DFT results

* Al(CH3CH(CH2)CH3)3 adsorbed on Al/Sc-terminated Al3Sc(111) precovered with 15.3 Al per nm², simulation cell of 2.03 nm² in the surface plane: rev-vdW-DF2 (remark: the surface itself rearranges; an adsorbed state may be short-lived) shortest Al-Al bond length at the adsorbate/surface interface 2.69 Å, minimum bond length from adsorbed-species carbon to surface aluminum 2.15 Å, d_max(Al-C) within the adsorbate 2.31 Å, r_max(C–C), adsorbate-internal bonds 1.54 Å